DFT results

Within r2SCAN meta-GGA, orthorhombic KIn(SeO3)2 (Pnma, orthorhombic) is found to have a m*_DOS (electrons) of 1.0 mₑ, an electron effective density of states (Nc) at 300 K of 2.6e+19 per cm³, a CB1–CB2 separation of 0.00 eV, an effective mass of a hole (m*h) of 3.6 mₑ, a hole density-of-states effective mass of 6.2 mₑ and an effective valence band density of states (300 K) of 3.8e+20 per cm³.

monoclinic RbInSe2 (C2/c, monoclinic) was studied in r²SCAN+rVV10, where its m*_DOS (electrons) equals 0.24 mₑ, its electron effective density of states (Nc) at 300 K equals 3e+18 per cm³, its CB1–CB2 separation equals 0.56 eV, its effective mass of a hole (m*h) equals 1.9 mₑ, its hole density-of-states effective mass equals 6.3 mₑ and its effective valence band density of states (300 K) equals 4e+20 per cm³.

Within r²SCAN+rVV10, monoclinic ordered Sr2.5Ca0.5Sb2 (C2/m, monoclinic) is found to have a m*_DOS (electrons) of 0.89 mₑ, an electron effective density of states (Nc) at 300 K of 2.1e+19 per cm³, a CB1–CB2 separation of 0.39 eV, an effective mass of a hole (m*h) of 0.31 mₑ, a hole density-of-states effective mass of 1.2 mₑ and an effective valence band density of states (300 K) of 3.4e+19 per cm³.

Within r2SCAN meta-GGA, cubic K2AgRhF6 (Fm-3m, cubic) is found to have a m*_DOS (electrons) of 2.1 mₑ, an electron effective density of states (Nc) at 300 K of 7.7e+19 per cm³, a CB1–CB2 separation of 1.05 eV, an effective mass of a hole (m*h) of 15 mₑ, a hole density-of-states effective mass of 30 mₑ and an effective valence band density of states (300 K) of 4.2e+21 per cm³.

Within r2SCAN meta-GGA, rhombohedral RbBiBe2F8 (R32, rhombohedral) is found to have a m*_DOS (electrons) of 9.3 mₑ, an electron effective density of states (Nc) at 300 K of 7.2e+20 per cm³, a CB1–CB2 separation of 0.28 eV, an effective mass of a hole (m*h) of 11 mₑ, a hole density-of-states effective mass of 14 mₑ and an effective valence band density of states (300 K) of 1.3e+21 per cm³.

Within r2SCAN meta-GGA, orthorhombic MgPa2S5 (Pbam, orthorhombic) is found to have a m*_DOS (electrons) of 1.3 mₑ, an electron effective density of states (Nc) at 300 K of 3.7e+19 per cm³, a ΔE to next CB (same spin) of 0.10 eV, an effective mass of a hole (m*h) of 1.8 mₑ, a hole density-of-states effective mass of 2.5 mₑ and an effective valence band density of states (300 K) of 9.8e+19 per cm³.

Within r2SCAN meta-GGA, Ag5(BF4)2F4 (P-1) is found to have a m*_DOS (electrons) of 19 mₑ, an electron effective density of states (Nc) at 300 K of 2.1e+21 per cm³, a ΔE to next CB (same spin) of 1.62 eV, an effective mass of a hole (m*h) of 15 mₑ, a hole density-of-states effective mass of 9.8 mₑ and an effective valence band density of states (300 K) of 7.7e+20 per cm³.

monoclinic K2Rh2GeO6 (C2/m, monoclinic) was studied in r2SCAN meta-GGA, where its m*_DOS (electrons) equals 8.1 mₑ, its electron effective density of states (Nc) at 300 K equals 5.8e+20 per cm³, its CB1–CB2 separation equals 0.32 eV, its effective mass of a hole (m*h) equals 17 mₑ, its hole density-of-states effective mass equals 34 mₑ and its effective valence band density of states (300 K) equals 5e+21 per cm³.

K2AgGa3F12 (R-3m) was studied in r2SCAN meta-GGA, where its m*_DOS (electrons) equals 0.57 mₑ, its electron effective density of states (Nc) at 300 K equals 1.1e+19 per cm³, its CB1–CB2 separation equals 2.94 eV, its hole density-of-states effective mass equals 37 mₑ, its effective valence band density of states (300 K) equals 5.6e+21 per cm³ and its energy spacing of the two uppermost valence bands equals 0.00 eV.

Ra2AsBr (R-3m) was studied in r²SCAN+rVV10, where its m*_DOS (electrons) equals 1.1 mₑ, its electron effective density of states (Nc) at 300 K equals 3e+19 per cm³, its CB1–CB2 separation equals 1.57 eV, its effective mass of a hole (m*h) equals 5.5 mₑ, its hole density-of-states effective mass equals 11 mₑ and its effective valence band density of states (300 K) equals 9.4e+20 per cm³.

Nb2Pd3S8 (Pbam) was studied in r2SCAN meta-GGA, where its m*_DOS (electrons) equals 2.7 mₑ, its electron effective density of states (Nc) at 300 K equals 1.1e+20 per cm³, its CB1–CB2 separation equals 0.00 eV, its effective mass of a hole (m*h) equals 1.3 mₑ, its hole density-of-states effective mass equals 2.3 mₑ and its effective valence band density of states (300 K) equals 8.5e+19 per cm³.

Within r²SCAN+rVV10, C14H13BrN2OS (P-1) is found to have a m*_DOS (electrons) of 11 mₑ, an electron effective density of states (Nc) at 300 K of 9.6e+20 per cm³, a CB1–CB2 separation of 0.02 eV, an effective mass of a hole (m*h) of 4.4 mₑ, a hole density-of-states effective mass of 6.0 mₑ and an effective valence band density of states (300 K) of 3.7e+20 per cm³.

Within r2SCAN meta-GGA, orthorhombic EuHfO3 (Imma, orthorhombic) is found to have a m*_DOS (electrons) of 0.32 mₑ, an electron effective density of states (Nc) at 300 K of 4.6e+18 per cm³, a ΔE to next CB (same spin) of 0.27 eV, an energy offset to the CBM of the other spin channel of 0.24 eV, a hole density-of-states effective mass of 35 mₑ and an effective valence band density of states (300 K) of 5.2e+21 per cm³.

monoclinic Rb3Nd2TbTe6 (C2/m, monoclinic) was studied in r²SCAN+rVV10, where its m*_DOS (electrons) equals 1.3 mₑ, its electron effective density of states (Nc) at 300 K equals 3.8e+19 per cm³, its CB1–CB2 separation equals 0.20 eV, its effective mass of a hole (m*h) equals 0.54 mₑ, its hole density-of-states effective mass equals 1.1 mₑ and its effective valence band density of states (300 K) equals 2.7e+19 per cm³.

Within r2SCAN meta-GGA, BiRuF6 (R-3) is found to have a m*_DOS (electrons) of 27 mₑ, an electron effective density of states (Nc) at 300 K of 3.5e+21 per cm³, a ΔE to next CB (same spin) of 0.98 eV, an effective mass of a hole (m*h) of 26 mₑ, a hole density-of-states effective mass of 20 mₑ and an effective valence band density of states (300 K) of 2.2e+21 per cm³.

orthorhombic Al5O3N3 (Pmm2, orthorhombic) was studied in r2SCAN meta-GGA, where its m*_DOS (electrons) equals 0.61 mₑ, its electron effective density of states (Nc) at 300 K equals 1.2e+19 per cm³, its CB1–CB2 separation equals 0.22 eV, its effective mass of a hole (m*h) equals 2.8 mₑ, its hole density-of-states effective mass equals 11 mₑ and its effective valence band density of states (300 K) equals 9.2e+20 per cm³.

Within r²SCAN+rVV10, tetragonal CsTl(SeH)2 (I4/m, tetragonal) is found to have a m*_DOS (electrons) of 0.29 mₑ, an electron effective density of states (Nc) at 300 K of 3.8e+18 per cm³, a CB1–CB2 separation of 1.00 eV, an effective mass of a hole (m*h) of 1.3 mₑ, a hole density-of-states effective mass of 1.5 mₑ and an effective valence band density of states (300 K) of 4.5e+19 per cm³.

Ag3FeV2O8 (C2/c) was studied in r²SCAN+U, where its m*_DOS (electrons) equals 5.5 mₑ, its electron effective density of states (Nc) at 300 K equals 3.2e+20 per cm³, its ΔE to next CB (same spin) equals 0.01 eV, its effective mass of a hole (m*h) equals 4.5 mₑ, its hole density-of-states effective mass equals 7.2 mₑ and its effective valence band density of states (300 K) equals 4.9e+20 per cm³.

Within r²SCAN+U+rVV10, RbTl2MoCl8 (P2/m) is found to have a m*_DOS (electrons) of 3.1 mₑ, an electron effective density of states (Nc) at 300 K of 1.4e+20 per cm³, a ΔE to next CB (same spin) of 0.21 eV, an effective mass of a hole (m*h) of 1.8 mₑ, a hole density-of-states effective mass of 3.7 mₑ and an effective valence band density of states (300 K) of 1.8e+20 per cm³.

trigonal AgMnIO6 (P312, trigonal) was studied in r2SCAN meta-GGA, where its m*_DOS (electrons) equals 0.88 mₑ, its electron effective density of states (Nc) at 300 K equals 2.1e+19 per cm³, its ΔE to next CB (same spin) equals 0.59 eV, its effective mass of a hole (m*h) equals 1.5 mₑ, its hole density-of-states effective mass equals 2.4 mₑ and its effective valence band density of states (300 K) equals 9.4e+19 per cm³.

K2CaUSe4 (P2/m) was studied in r²SCAN+rVV10, where its m*_DOS (electrons) equals 3.3 mₑ, its electron effective density of states (Nc) at 300 K equals 1.5e+20 per cm³, its ΔE to next CB (same spin) equals 0.18 eV, its energy offset to the CBM of the other spin channel equals 0.93 eV, its effective mass of a hole (m*h) equals 1.7 mₑ and its hole density-of-states effective mass equals 2.3 mₑ.

Within r2SCAN meta-GGA, monoclinic CaRh3O6 (P2_1/m, monoclinic) is found to have a m*_DOS (electrons) of 10 mₑ, an electron effective density of states (Nc) at 300 K of 8.4e+20 per cm³, a ΔE to next CB (same spin) of 0.74 eV, an effective mass of a hole (m*h) of 17 mₑ, a hole density-of-states effective mass of 11 mₑ and an effective valence band density of states (300 K) of 9.4e+20 per cm³.

monoclinic Na2FeAlSi4O12 (C2, monoclinic) was studied in r²SCAN+U, where its m*_DOS (electrons) equals 38 mₑ, its electron effective density of states (Nc) at 300 K equals 6e+21 per cm³, its ΔE to next CB (same spin) equals 0.02 eV, its effective mass of a hole (m*h) equals 5.2 mₑ, its hole density-of-states effective mass equals 8.5 mₑ and its effective valence band density of states (300 K) equals 6.3e+20 per cm³.

Within r²SCAN+rVV10, triclinic C16H18Cu4I4N6 (P-1, triclinic) is found to have a m*_DOS (electrons) of 7.2 mₑ, an electron effective density of states (Nc) at 300 K of 4.9e+20 per cm³, a CB1–CB2 separation of 0.20 eV, an effective mass of a hole (m*h) of 35 mₑ, a hole density-of-states effective mass of 20 mₑ and an effective valence band density of states (300 K) of 2.2e+21 per cm³.

monoclinic NaSbP2S6 (P2_1, monoclinic) was studied in r2SCAN meta-GGA, where its m*_DOS (electrons) equals 6.0 mₑ, its electron effective density of states (Nc) at 300 K equals 3.7e+20 per cm³, its CB1–CB2 separation equals 0.08 eV, its effective mass of a hole (m*h) equals 2.2 mₑ, its hole density-of-states effective mass equals 2.7 mₑ and its effective valence band density of states (300 K) equals 1.1e+20 per cm³.

trigonal Er2O2S (P-3m1, trigonal) was studied in r2SCAN meta-GGA, where its m*_DOS (electrons) equals 1.1 mₑ, its electron effective density of states (Nc) at 300 K equals 2.7e+19 per cm³, its CB1–CB2 separation equals 2.29 eV, its effective mass of a hole (m*h) equals 1.0 mₑ, its hole density-of-states effective mass equals 2.9 mₑ and its effective valence band density of states (300 K) equals 1.2e+20 per cm³.

Within r²SCAN+rVV10, Ra2H2Te (I4/mmm) is found to have a m*_DOS (electrons) of 0.49 mₑ, an electron effective density of states (Nc) at 300 K of 8.6e+18 per cm³, a CB1–CB2 separation of 1.39 eV, an effective mass of a hole (m*h) of 2.2 mₑ, a hole density-of-states effective mass of 9.0 mₑ and an effective valence band density of states (300 K) of 6.7e+20 per cm³.

Within r²SCAN+rVV10, cubic Cs4PbU3S12 (Im-3m, cubic) is found to have a m*_DOS (electrons) of 8.1 mₑ, an electron effective density of states (Nc) at 300 K of 5.8e+20 per cm³, a CB1–CB2 separation of 0.00 eV, an effective mass of a hole (m*h) of 0.67 mₑ, a hole density-of-states effective mass of 3.3 mₑ and an effective valence band density of states (300 K) of 1.5e+20 per cm³.

Within r²SCAN+rVV10, CsTl2Sb2Cl9 (P-3m1) is found to have a m*_DOS (electrons) of 2.5 mₑ, an electron effective density of states (Nc) at 300 K of 9.7e+19 per cm³, a CB1–CB2 separation of 0.00 eV, an effective mass of a hole (m*h) of 0.71 mₑ, a hole density-of-states effective mass of 0.84 mₑ and an effective valence band density of states (300 K) of 1.9e+19 per cm³.

Within r2SCAN meta-GGA, hexagonal Ce3AgGeS7 (P6_3, hexagonal) is found to have a m*_DOS (electrons) of 13 mₑ, an electron effective density of states (Nc) at 300 K of 1.1e+21 per cm³, a ΔE to next CB (same spin) of 0.00 eV, an energy offset to the CBM of the other spin channel of 0.36 eV, a hole density-of-states effective mass of 27 mₑ and an effective valence band density of states (300 K) of 3.6e+21 per cm³.

Within r²SCAN+rVV10, C8H10N2 (P21/c) is found to have a m*_DOS (electrons) of 4.4 mₑ, an electron effective density of states (Nc) at 300 K of 2.3e+20 per cm³, a CB1–CB2 separation of 0.00 eV, an effective mass of a hole (m*h) of 1.8 mₑ, a hole density-of-states effective mass of 2.0 mₑ and an effective valence band density of states (300 K) of 7e+19 per cm³.

Within r²SCAN+U, monoclinic Ca2MnNb2O8 (C2/c, monoclinic) is found to have a m*_DOS (electrons) of 9.7 mₑ, an electron effective density of states (Nc) at 300 K of 7.6e+20 per cm³, a ΔE to next CB (same spin) of 0.00 eV, an effective mass of a hole (m*h) of 11 mₑ, a hole density-of-states effective mass of 12 mₑ and an effective valence band density of states (300 K) of 1e+21 per cm³.